Simulation summary

Calculations on a Ga-on-Si substitution (GaSi) in cubic MoSi (P2₁3) (12.5% Ga) with r2SCAN meta-GGA (remark: doubtful: the average over energy may be far from the value at the Fermi level itself, and can even change the other way) yield an electronic density of states near the Fermi level (within about 0.4 eV) of 0.589 states/eV per atom.
Calculations on the (110) surface of Li3As (Fm-3m) (6.5 Å film) with HSE03 yield a calculated energy gap of 1.2 eV.
With DFT (PBEsol), we obtain for the (111) surface of vacancy-ordered double perovskite Cs2PbCl6 (Fm-3m) (18.8 Å film) an ionization potential (IP) of 6.9 eV.
With DFT (PBE), we obtain for the (100) surface of Sc4InN5 (C2/m) (4.6 Å film) a work function of 3.6 eV.
Calculations on a tetragonal Cu₂CeGe₂(100) slab (I4/mmm) (6.2 Å film) with DFT (PBEsol) yield an electronic density of states near the Fermi level (within about 0.2 eV) of 1.941 states/eV per atom, a spin polarisation of the electronic states near the Fermi level of 67.37 % and a largest local magnetic moment (spin contribution) of 0.860 μ_B.
With DFT (PBEsol), we obtain for orthorhombic Mo₃W (Cmmm) an electronic density of states near the Fermi level (within about 0.2 eV) of 0.600 states/eV per atom and a ⟨v_F⟩ of 7.241 10⁵ m/s.
With MACE-MPA-0 (machine-learned potential), we obtain for rhombohedral Sn₂Pd₂TaSc (R3m) a mean atomic volume of 21 Å^3/atom.
Calculations on a neutral Te vacancy defect (VTe) (site 1 of 5) in rhombohedral Ga₇Te₁₀ (R32) (34-atom cell, Te-rich) with DFT (PBE) yield a formation enthalpy of 1.6 eV.
Calculations on the (11-20) surface of B2NP (P3m1) (7.2 Å film) with DFT (PBE) yield a surface energy γ of -0.1 J/m².
With DFT (PBEsol), we obtain for rhombohedral TiBi₂MgO₆ (R3̄) an a of 5.634 angstrom, a length of lattice vector c of 13.32 angstrom, a ρ of 7.977 g/cm^3, a mean NN distance of 2.055 angstrom and a shortest interatomic contact of 1.959 angstrom.
Calculations on a P-on-O substitution (PO) (site 5 of 6) in monoclinic NbTaK₂O₆ (Pm) (8.33% P) with DFT (PBEsol) yield an a of 4.462 angstrom, a cell parameter along the b axis of 3.952 angstrom, a length of lattice vector c of 7.919 angstrom, a doped-site bond distance d_avg, averaged over the 2 nearest neighbours of 2.447 angstrom and a volume change per atom of 9.585 %.
With DFT (PBEsol), we obtain for a trigonal Al₂NP(112̄0) slab (P3m1) (3.5 Å film) an electron affinity (EA) of 3.2 eV.
With DFT (PBE), we obtain for the (110) surface of zinc-blende GaAs (F-43m) (16.3 Å film) an ionization potential (IP) of 4.9 eV. In experiments on it, the ionisation energy is 5.5 eV (zinc blende, single crystal, (110) face, cleaved in UHV).
Calculations on cubic K₃CsCl₄ (Pm3̄m) with HSE06@PBE yield a calculated widest DOS gap near the Fermi level E_F of 5.873 eV and a calculated highest occupied to lowest unoccupied eigenvalue gap of 5.873 eV.
Calculations on Au substituting for Ag (3-fold site) in Ag2S (Cmcm) (1 in 16) with PBE+D3(BJ) yield a calculated widest DOS gap near the Fermi level E_F of 0.977 eV and a calculated highest occupied to lowest unoccupied eigenvalue gap of 0.977 eV. When undoped Ag2S (α) is measured, the band gap is 1.0 eV (approximate).
With MACE-MPA-0+D3(BJ) (machine-learned potential), we obtain for trigonal SrCeO₃ (strontium cerate) (P3m1) a mean atomic volume of 15 Å^3/atom.